Simulation summary

When Ra2SbI (space group R-3m) is calculated with G0W0 with spin-orbit coupling, the calculated band gap is 1.98 eV.